* cubic Hf<sub>3</sub>Zn<sub>3</sub>N (Fd-3m): DFT-r2SCAN one-dimensional rms displacement of Hf atoms at 0 K 0.029 Å, one-dimensional rms displacement of Zn atoms at 0 K 0.042 Å, one-dimensional rms displacement of N atoms at 0 K 0.051 Å
* monoclinic Ba<sub>2</sub>Mg<sub>3</sub>Si<sub>4</sub> (C2/m): DFT-r2SCAN one-dimensional rms displacement of Ba atoms at 0 K 0.038 Å, one-dimensional rms displacement of Mg atoms at 0 K 0.059 Å, one-dimensional rms displacement of Si atoms at 0 K 0.054 Å
* Ag3GeSe2S2 (C2): DFT-r2SCAN one-dimensional rms displacement of Ag atoms at 0 K 0.055 Å, one-dimensional rms displacement of Ge atoms at 0 K 0.045 Å, one-dimensional rms displacement of Se atoms at 0 K 0.048 Å, one-dimensional rms displacement of S atoms at 0 K 0.057 Å
* A-type Dy<sub>2</sub>O<sub>3</sub>: DFT-r2SCAN one-dimensional rms displacement of Dy atoms at 0 K 0.030 Å, one-dimensional rms displacement of O atoms at 0 K 0.056 Å
* tetragonal MgZnTe<sub>2</sub> (P-4m2): r²SCAN+rVV10 one-dimensional rms displacement of Mg atoms at 0 K 0.062 Å, one-dimensional rms displacement of Zn atoms at 0 K 0.052 Å, one-dimensional rms displacement of Te atoms at 0 K 0.042 Å
* cubic Cr<sub>6</sub>GaAl (Pm-3): DFT-r2SCAN one-dimensional rms displacement of Cr atoms at 0 K 0.044 Å, one-dimensional rms displacement of Ga atoms at 0 K 0.040 Å, one-dimensional rms displacement of Al atoms at 0 K 0.049 Å
* rhombohedral Sc<sub>2</sub>S<sub>3</sub> (R-3): DFT-r2SCAN one-dimensional rms displacement of Sc atoms at 0 K 0.047 Å, one-dimensional rms displacement of S atoms at 0 K 0.051 Å
* orthorhombic SrGa<sub>2</sub>Te<sub>4</sub> (Cccm): r²SCAN+rVV10 one-dimensional rms displacement of Sr atoms at 0 K 0.050 Å, one-dimensional rms displacement of Ga atoms at 0 K 0.046 Å, one-dimensional rms displacement of Te atoms at 0 K 0.042 Å
* tetragonal Sn<sub>3</sub>Ge (P-4m2): DFT-r2SCAN one-dimensional rms displacement of Sn atoms at 0 K 0.041 Å, one-dimensional rms displacement of Ge atoms at 0 K 0.044 Å
* trigonal SrMnPtO<sub>6</sub> (P312): DFT-r2SCAN one-dimensional rms displacement of Sr atoms at 0 K 0.043 Å, one-dimensional rms displacement of Mn atoms at 0 K 0.038 Å, one-dimensional rms displacement of Pt atoms at 0 K 0.028 Å, one-dimensional rms displacement of O atoms at 0 K 0.057 Å
* ferrobustamite (Ca<sub>5</sub>FeSi<sub>6</sub>O<sub>18</sub>): r²SCAN+U one-dimensional rms displacement of Ca atoms at 0 K 0.047 Å, one-dimensional rms displacement of Fe atoms at 0 K 0.043 Å, one-dimensional rms displacement of Si atoms at 0 K 0.041 Å, one-dimensional rms displacement of O atoms at 0 K 0.059 Å
* orthorhombic Ba<sub>4</sub>Te<sub>3</sub>Se (Cmmm): r²SCAN+rVV10 one-dimensional rms displacement of Ba atoms at 0 K 0.041 Å, one-dimensional rms displacement of Te atoms at 0 K 0.042 Å, one-dimensional rms displacement of Se atoms at 0 K 0.049 Å
* trigonal K<sub>2</sub>TcF<sub>6</sub> (P-3m1): DFT-r2SCAN one-dimensional rms displacement of K atoms at 0 K 0.064 Å, one-dimensional rms displacement of Tc atoms at 0 K 0.039 Å, one-dimensional rms displacement of F atoms at 0 K 0.072 Å
* rhombohedral BiAlO<sub>3</sub> (R3c): DFT-r2SCAN one-dimensional rms displacement of Bi atoms at 0 K 0.032 Å, one-dimensional rms displacement of Al atoms at 0 K 0.043 Å, one-dimensional rms displacement of O atoms at 0 K 0.055 Å
* orthorhombic Y(CN<sub>2</sub>)F (Cmcm): DFT-r2SCAN one-dimensional rms displacement of Y atoms at 0 K 0.037 Å, one-dimensional rms displacement of C atoms at 0 K 0.054 Å, one-dimensional rms displacement of N atoms at 0 K 0.059 Å, one-dimensional rms displacement of F atoms at 0 K 0.059 Å
* Ruddlesden–Popper Ba<sub>3</sub>Zr<sub>2</sub>O<sub>7</sub>: DFT-r2SCAN one-dimensional rms displacement of Ba atoms at 0 K 0.037 Å, one-dimensional rms displacement of Zr atoms at 0 K 0.032 Å, one-dimensional rms displacement of O atoms at 0 K 0.065 Å